DFT results

Formula	Space group	System	Method	Remark	Result
tetragonal Ir<sub>4</sub>Ti<sub>4</sub>Zr<sub>5</sub>(110)	I4/m, no. 87	7.5 Å thin film	r2SCAN	-	surface energy per unit area 2.23 J/m2
hexagonal Cu<sub>4</sub>Ga<sub>2</sub>ScZr(11-20)	P-6m2, no. 187	10.4 Å thin film	BEEF-vdW	-	electron work function 4.51 eV
Y6NiSn2	P-62m	neutral Ni-on-Sn antisite, 27-atom cell	BLYP	-	mean density of states in a window of roughly ±0.4 eV centred on E<sub>F</sub> 1.233 states/eV per atom; maximum site-projected spin moment 0.001 Bohr magnetons
tetragonal Ba<sub>7</sub>Bi<sub>2</sub>GaO<sub>2</sub>	I4/mmm, no. 139	-	SevenNet-0 (machine-learned potential)	-	incompressibility 33 GPa
monoclinic lead dioxide (PbO<sub>2</sub>)	C2/m, no. 12	(110) slab, 8.8 Å thin film	r²SCAN+rVV10	-	surface energy per unit area 1.32 J/m2
germanium telluride (GeTe)	-	Br-on-Te substitution (BrTe) (2-fold site) in a sheet, site fraction 1/16	HSE06	doubtful	ΔE<sub>sub</sub> 0.26 eV
Al4AsSb3	I-42m	neutral Sb vacancy (site 3 of 3), 32-atom cell	r²SCAN+rVV10	doubtful	total magnetization of the cell 0.333 Bohr magnetons; maximum site-projected spin moment 0.052 Bohr magnetons
monoclinic Bi<sub>3</sub>SbY<sub>4</sub>	P2/c, no. 13	neutral missing Sb atom (VSb), 32-atom host supercell	r²SCAN+D3(BJ)-ATM	doubtful: the average over energy may be far from the value at the Fermi level itself, and can even change the other way	mean density of states in a window of roughly ±0.4 eV centred on E<sub>F</sub> 0.203 states/eV per atom
PdNiAuIn2	P3m1	-	r2SCAN	-	length of lattice vector a 4.426 angstrom; c lattice constant 10.73 angstrom
rhombohedral InSTi<sub>2</sub>(11-20)	R3m, no. 160	5.0 Å thin film	HSE06	doubtful: it includes the strain energy of another functional's geometry	surface energy per unit area 1.10 J/m2
Cu<sub>2</sub>V	-	(101) thin film, film thickness ~10 Å, {331}-oriented with respect to the parent cubic axes	r2SCAN	-	electron work function 4.51 eV
monoclinic Bi<sub>2</sub>Sb<sub>2</sub>SeTe<sub>5</sub>	C2/m, no. 12	neutral missing Bi atom (VBi), 30-atom host supercell	r²SCAN+D3(BJ)	-	theoretical energy gap between occupied and unoccupied states 0.000 eV
orthorhombic Cs<sub>2</sub>NiPt<sub>2</sub>Se<sub>4</sub>	Fmmm, no. 69	-	HLE16	doubtful	harmonic average of the effective mass of holes over crystal directions 3.013 m0
Sc2MnNiO6	P21/c	(010) surface, 5.3 Å film	PBEsol+U	not the ground state	maximum site-projected spin moment 2.946 Bohr magnetons
monoclinic Ag<sub>3</sub>Au<sub>3</sub>HgMg<sub>2</sub>	Cm, no. 8	-	PBEsol	-	V/N 17.3 Å3/atom
Hf3RuZn2	-	(110) film, about 9 Å thick, with Mn for the outermost Ru	r2SCAN	-	electron work function 4.35 eV
CoAuIn	P3m1	-	PBEsol	-	total magnetic moment per atom 0.32 μ_B/atom
tetragonal MgNi<sub>2</sub>Ta	P4/mmm, no. 123	Ti-on-Ta substitution (TiTa), site fraction 1/8	PBEsol	-	mean density of states in a window of roughly ±0.4 eV centred on E<sub>F</sub> 0.700 states/eV per atom
orthorhombic Pt<sub>2</sub>PuSi<sub>2</sub>	Cmme, no. 67	Sb-on-Si substitution (SbSi) (4-fold site), site fraction 1/12	PBEsol	not the ground state	mean density of states in a window of roughly ±0.4 eV centred on E<sub>F</sub> 1.748 states/eV per atom; spin polarization P close to the Fermi level 72.48 %; total magnetization of the cell 32.05 Bohr magnetons
LiH2N	-	neutral Li vacancy in a sheet, 48-atom cell, from the pure elements	LDA	doubtful: it includes the strain energy of another functional's geometry	E<sub>f</sub> 3.27 eV
cryolite (sodium hexafluoroaluminate)	-	neutral missing F atom (VF) (site 1 of 3), 40-atom supercell, elemental reference states	SevenNet-l3i5 (machine-learned potential)	-	E<sub>f</sub> 5.16 eV
Co<sub>5</sub>Ir<sub>4</sub>	-	(110) thin film, ~11 Å thick ({100} of the parent cubic lattice), outermost Co replaced by Rh	r2SCAN	-	total magnetic moment per atom 0.67 μ_B/atom
orthorhombic Ag<sub>2</sub>Cs<sub>2</sub>MgS<sub>4</sub>Zn	C222, no. 21	-	HSE06	-	energy at which optical absorption first reaches 10 per micrometre 4.173 eV; reflectivity at 589 nm 12.99 %; 589 nm refractive index 2.127; extinction coefficient at 589 nm 0.000; 193 nm refractive index 2.142; extinction coefficient at 193 nm 1.503
orthorhombic ordered Zn<sub>0.5</sub>Cd<sub>0.5</sub>Se	Pmn2<sub>1</sub>, no. 31	-	AM05	doubtful: it includes the strain energy of another functional's geometry	mixing energy relative to ZnSe and CdSe in the P42/mnm structure 20.64 meV/atom
tetragonal Ag<sub>4</sub>Sn<sub>3</sub>Sr<sub>2</sub>Zn	P-4m2, no. 115	-	vdW-DF3-opt2	-	mean density of states in a window of roughly ±0.4 eV centred on E<sub>F</sub> 0.458 states/eV per atom
Cs8S2TeSe	C2/m	-	mBEEF	doubtful	harmonic average of the effective mass of holes over crystal directions 3.549 m0
monoclinic ordered Sn<sub>0.2</sub>Ge<sub>0.2</sub>Si<sub>0.6</sub>	C2/m, no. 12	neutral missing Si atom (VSi) (next to 1 Ge and 3 Sn), 30-atom host supercell	LDA	-	mean density of states in a window of roughly ±0.4 eV centred on E<sub>F</sub> 0.177 states/eV per atom
MgZn3S2Te2	Cm	-	vdW-DF-cx	-	theoretical band gap 0.59 eV
tetragonal ordered Sc<sub>0.625</sub>Al<sub>0.375</sub>N	P4mm, no. 99	-	MS1	doubtful: it includes the strain energy of another functional's geometry	ΔE<sub>f</sub> -1.63 eV per atom
triclinic O<sub>7</sub>Ti<sub>2</sub>V<sub>2</sub>(010)	P-1, no. 2	5.0 Å thin film	r²SCAN+rVV10	-	total magnetic moment per atom 0.36 μ_B/atom
orthorhombic Hf<sub>6</sub>In<sub>5</sub>Sb(010)	Cmmm, no. 65	19.8 Å thin film	mBEEF	-	electron work function 3.96 eV
InAl5As3Sb3	P3m1	Ge substituting for Sb (site 3 of 3), 1 in 9	PBEsol	-	theoretical energy gap between occupied and unoccupied states 0.000 eV